At the DD-PBE0 level, in-plane diffusion of the O vacancy within the (100) twin boundary in monoclinic HfO2 (q = 0) (remark: the same calculation in r2SCAN missed its lab check; not relaxed in its magnetic state) shows an E_seg relative to the same defect in bulk HfO2 (negative = bound) of 0.01 eV.